Calculated properties

When the Σ5 (310)[001] symmetric tilt grain boundary in bcc Ta is calculated with GGA-PBEsol (remark: not checked against measurements; may depend on the cell's size), the ideal work of separation is 4.36 J/m2.

We ran RPBE on the Σ25 (430)[001] symmetric tilt grain boundary in fcc Rh (remark: not checked against measurements) and found that its ideal work of separation is 3.23 J/m2.

We ran RPBE on the NiAl(110)/N/NiAl(110) sandwich (CsCl-type NiAl, 6.9 N atoms per nm²) (stack order bottom → top, close-packed rows ∥) (remark: the same calculation in r2SCAN missed its lab check; an idealized interface; a lower structure may exist) and found that its work of separation W_sep at the weakest plane is 2.10 J/m2.

We ran RPBE on the Σ15 (5-12)[11-2] symmetric tilt grain boundary in bcc Nb (remark: not checked against measurements) and found that its ideal work of separation is 3.21 J/m2.

We ran r2SCAN meta-GGA on the (41-51) twin boundary in WC-type TaN (remark: not checked against measurements; a lower structure may exist) and found that its ideal work of separation is 3.23 J/m2.

When the Σ15 (5-12)[11-2] symmetric tilt grain boundary in fcc Ir is calculated with r2SCAN meta-GGA (remark: not checked against measurements), the ideal work of separation is 4.63 J/m2.

When the NiSi(010)/B/NiSi(010) sandwich (MnP-type NiSi, 7 B atoms per nm²) (stack order bottom → top, close-packed rows ∥) is calculated with RPBE (remark: the same calculation in r2SCAN missed its lab check; an idealized interface), the work of separation W_sep at the weakest plane is 2.77 J/m2.

We ran GGA-PBEsol on CSL Σ3 asymmetric tilt grain boundary (55-7)/(-1-13), common axis [1-10], in fcc copper (remark: not checked against measurements; may depend on the cell's size) and found that its ideal work of separation is 3.05 J/m2.

We ran r2SCAN meta-GGA on Ru (hcp) bicrystal with a (1 1 -2 11) symmetric tilt boundary, rotation axis [1-100] (remark: not checked against measurements) and found that its ideal work of separation is 4.34 J/m2.

We ran r2SCAN meta-GGA on the Σ29 (730)[001] symmetric tilt grain boundary in diamond-cubic Si (remark: not checked against measurements) and found that its ideal work of separation is 2.68 J/m2.

We ran RPBE on the bcc Mo(110) / 28.3 O atoms per nm² / bcc W(110) junction (ordered bottom → top, strained ≤0.3%, close-packed directions in parallel) (remark: the same calculation in r2SCAN missed its lab check; an idealized interface; the parted faces rebuild) and found that its work of separation W_sep at the weakest plane is 0.25 J/m2.

When the Σ11(554)/(-1-18)[1-10] asymmetric tilt GB in fcc Al is calculated with GGA-PBEsol (remark: not checked against measurements), the ideal work of separation is 1.77 J/m2.

When the bcc Mo(110) / 7.8 F atoms per nm² / fcc Cu(111) junction (listed from the bottom up, matched at 11:14 surface cells, strained by up to 1.7%, each crystal's close-packed rows turned from the last one's by 4°) is calculated with GGA-PBEsol (remark: the same calculation in r2SCAN missed its lab check; an idealized interface), the work of separation W_sep at the weakest plane is 1.78 J/m2.

When the Σ33 [11-2](714) symmetric tilt boundary in RhAl (CsCl structure) is calculated with RPBE (remark: not checked against measurements), the ideal work of separation is 2.40 J/m2.

When the Σ7 (111) twist grain boundary in fluorite CoSi2 is calculated with GGA-PBEsol (remark: not checked against measurements; may include another fault beside the boundary; a lower structure may exist), the ideal work of separation is 2.42 J/m2.

When the Si-terminated fluorite NiSi2(111)/N/Si-terminated fluorite NiSi2(111) junction with 8 N atoms/nm² (stack order from bottom to top, close-packed directions parallel, twin-related electrodes) is calculated with r2SCAN meta-GGA (remark: this method missed its lab check; an idealized interface; the parted faces rebuild; a lower structure may exist), the work of separation W_sep at the weakest plane is 2.03 J/m2.

We ran RPBE on the (21-32) twin interface in Hf (hcp) (remark: not checked against measurements; may depend on the cell's size; the boundary is a wide layer) and found that its ideal work of separation is 2.69 J/m2.

We ran HSE06 hybrid DFT on the Σ11 (332)[1-10] symmetric tilt grain boundary in diamond-cubic Ge (remark: not checked against measurements; may not be converged; may depend on the cell's size) and found that its ideal work of separation is 2.10 J/m2.

We ran r2SCAN meta-GGA on the Σ3 (771)/(113)[1-10] asymmetric tilt grain boundary in rock-salt TiN (remark: not checked against measurements; the cut leaves faces that lie above the crystal's plain ones) and found that its ideal work of separation is 4.37 J/m2.

We ran RPBE on the (203)[010] symmetric tilt grain boundary in MoSi2 with the C11b structure (remark: not checked against measurements) and found that its ideal work of separation is 2.72 J/m2.

When the β-Ga2O3 (-112) twin boundary is calculated with r2SCAN meta-GGA (remark: not checked against measurements), the ideal work of separation is 1.60 J/m2.

When the (411) twin boundary in rutile SnO2 is calculated with GGA-PBEsol (remark: not checked against measurements; a lower structure may exist; the cut leaves faces that lie above the crystal's plain ones), the ideal work of separation is 1.62 J/m2.

When the (41-53) twin boundary in WC-type MoP is calculated with RPBE (remark: not checked against measurements), the ideal work of separation is 2.17 J/m2.

When the CsCl-type IrAl(110) / 7.9 Cl atoms per nm² / CsCl-type IrAl(110) junction (listed from the bottom up, close-packed rows parallel) is calculated with GGA-PBEsol (remark: the same calculation in r2SCAN missed its lab check; an idealized interface), the work of separation W_sep at the weakest plane is 0.40 J/m2.